{"formula": "TiSSe", "sg": "P63mc", "xc": "PBE+D3(BJ)", "mass per unit volume [g/cc]": 4.454, "nearest-neighbor distance averaged over all atoms [Å]": 2.467, "lattice parameter a [Å]": 3.378, "c lattice constant [Å]": 11.99, "⟨d⟩ from the Ti site to its 6 NNs [Å]": 2.495}
{"formula": "TaWSi4", "sg": "No. 12", "case": "(010) in-plane biaxial strain of -1.2%", "xc": "DFT-PBE", "mean density of states in a window of roughly ±0.2 eV centred on E_F [states/eV per atom]": 0.226, "strain energy per atom [meV atom⁻¹]": 5.666, "average of the two in-plane principal stresses (tension taken as positive) [GPa]": -5.191}
{"formula": "Cd3ZnTe4", "sg": "No. 8", "case": "+3% biaxial strain in (001), no Poisson relaxation", "xc": "PET-OMAD-S (machine-learned potential)", "strain energy per atom [meV atom⁻¹]": 15.74, "average of the two in-plane principal stresses (tension taken as positive) [GPa]": 2.427}
{"formula": "MgPb4Se3Te2", "sg": "Cm", "xc": "GFN1-xTB (tight binding)", "remark": "without LO-TO splitting", "top zone-centre optical mode [cm-1]": 215}
{"formula": "MgLa2O4", "sg": "I4/mmm", "xc": "DFT-PBEsol", "hole effective mass (harmonic mean over directions) [m₀]": 1.739}
{"formula": "TaTi3Si3Ge", "sg": "No. 6", "xc": "WC", "mean density of states in a window of roughly ±0.2 eV centred on E_F [states/eV per atom]": 0.480}
{"formula": "SnHfSi2O8", "sg": "No. 65", "case": "fixed SnGeSi2O8 cell", "xc": "DFT-PBE", "softest optical mode frequency at q = 0 (negative if unstable) [cm-1]": 53.43}
{"formula": "Al2AsPO8", "sg": "No. 16", "xc": "DFT (LDA)", "calculated bandgap energy [eV]": 3.36}
{"formula": "Ga3Al2BN6", "sg": "No. 156", "xc": "DFT-PBEsol", "calculated bandgap energy [eV]": 2.70}
{"formula": "MoSi2-type Au2Al", "xc": "LAK", "mean density of states in a window of roughly ±0.2 eV centred on E_F [states/eV per atom]": 0.217, "average electron speed at the Fermi level [10⁵ m/s]": 12.59}
{"formula": "PdReSe4", "sg": "No. 156", "case": "under an applied pressure of 0.5 GPa", "xc": "rev-vdW-DF2", "lattice parameter a [Å]": 3.579, "c lattice constant [Å]": 11.27, "mass per unit volume [g/cc]": 8.087, "nearest-neighbor distance averaged over all atoms [Å]": 2.525, "⟨d⟩ from the Pd site to its 6 NNs [Å]": 2.500}
{"formula": "rocksalt CsI", "xc": "DFT-PBEsol", "hole effective mass (harmonic mean over directions) [m₀]": 1.142}
{"formula": "In4Se3S", "sg": "No. 156", "case": "(0001) in-plane biaxial strain of -2%", "xc": "PBE+D3(BJ)", "mean atomic volume [Å^3/atom]": 27.5}
{"formula": "trigonal Te", "sg": "No. 152", "case": "uniaxial strain ε = +1.5% along [11-20]", "xc": "MACE-MPA-0+D3(BJ) (machine-learned potential)", "remark": "doubtful: it relaxed to a cell whose proportions differ from the given one's by over 8%", "softest optical mode frequency at q = 0 (negative if unstable) [cm-1]": 67.35}
{"formula": "Sr3HfZr2O9", "sg": "No. 123", "xc": "DFT-PBE", "calculated bandgap energy [eV]": 3.38}
{"formula": "In3GaSe4", "case": "2D slab, in-plane uniaxial ε = +2.4%, ⊥ shortest lattice translation", "xc": "HSE06@PBE", "calculated bandgap energy [eV]": 1.92}
{"formula": "InGa2AlSb4", "sg": "Pm", "xc": "DFT-PBE", "mass per unit volume [g/cc]": 5.056, "nearest-neighbor distance averaged over all atoms [Å]": 2.711, "lattice parameter a [Å]": 7.737, "lattice constant b [Å]": 4.466, "c lattice constant [Å]": 7.740, "conventional-cell β [°]": 109.4}
{"formula": "CdHgS2", "sg": "No. 160", "case": "uniaxial strain ε = +1% along [11-20]", "xc": "PET-MAD-S 1.6 (machine-learned potential)", "remark": "without LO-TO splitting", "top zone-centre optical mode [cm-1]": 288}
{"formula": "EuFe4Pt4Al4", "sg": "I4/mmm", "xc": "PBE+U", "magnetic moment [μB/atom]": 0.21}
{"formula": "MgScGaO4", "sg": "R3m", "case": "-0.5% uniaxial strain along [0001]", "xc": "DFT-PBEsol", "mean atomic volume [Å^3/atom]": 11.2}
{"formula": "Ga3PAsSb", "sg": "No. 156", "xc": "PET-OMAD-S (machine-learned potential)", "single-crystal elastic constant C44 [GPa]": 31.20, "VRH Poisson's ratio": 0.262, "H_V (empirical estimate) [GPa]": 5.221, "polycrystalline P-wave velocity [km s⁻¹]": 4.573, "speed of sound (shear waves, polycrystal) [km s⁻¹]": 2.598, "Debye temperature from elastic wave velocities [K]": 299.8}
{"formula": "Pb3CdTe4", "sg": "Imma", "xc": "DFT-r2SCAN", "calculated min. direct gap [eV]": 1.057}
{"formula": "SiGe", "sg": "No. 62", "case": "uniaxial strain ε = +1% along [010]", "xc": "MACE-MPA-0 (machine-learned potential)", "strain energy per atom [meV atom⁻¹]": 0.840, "stress along the uniaxial loading direction (positive for tension) [GPa]": 1.228}
{"formula": "ZrTaSi", "sg": "No. 62", "xc": "MACE-MPA-0 (machine-learned potential)", "mean atomic volume [Å^3/atom]": 17.9}